Computed values

When the reaction O-H* + AlMe3 → O-AlMe2* + CH4 (first ligand exchange) on amorphous Ta2O5 with an areal OH density of 4.7 groups/nm² (cell cross-section 1.27 nm² parallel to the surface) is calculated with r2SCAN+rVV10 (remark: one patch of a glass that a learned potential made), the zero-point correction to the activation barrier (from the adsorbed state) is -0.07 eV, the zero-point correction to the transition-state energy (relative to the separated reactants) is -0.02 eV, the zero-point correction to the adsorption energy before reaction is 0.05 eV and the zero-point correction to the reaction energy (from the separated reactants to the separated products) is 0.07 eV. We ran rev-vdW-DF2 on tBuOH adsorbed on bare Cu(111) (molecular adsorption, coverage 1.14 nm⁻²) and found that its shortest bond from adsorbate O to surface Cu is 2.23 Å. When the reaction Al* + 3 F* + 3 Zn(C2H5)2(g) → Al vacancy + Al(C2H5)3(g) + 3 ZnF(C2H5)(g) at a top Al atom (originally bonded to 4 F and 2 O) on glassy AlOF (with surface reconstruction, 1.39 nm² surface cell) is calculated with r2SCAN+rVV10 (remark: this method missed its lab check on which materials etch; one site of one small amorphous model), the overall reaction energy per atom removed is 7.90 eV. We ran r2SCAN+rVV10 on the band of the O-H stretch of OH bonded to Si (the higher in wavenumber of 2 such; one mode per cell) at the reacting site after the step O-Hf(C5H5)(NMe2)2* → O-HfH(C5H5)(NMe2)* + MeN=CH2 (earlier: HfCp(NMe2)3 binds at O-H and loses NMe2 as HNMe2) on OH-terminated α-cristobalite SiO2(101) with 4.9 single Si-OH groups per nm² (cell covering 1.6 square nanometres) (remark: such values missed their lab check in r2SCAN+rVV10; the product may have lower forms) and found that its harmonic wavenumber is 3541 cm-1, its anharmonic wavenumber (Morse estimate) is 3305 cm-1 and its harmonic wavenumber with D in place of H is 2581 cm-1.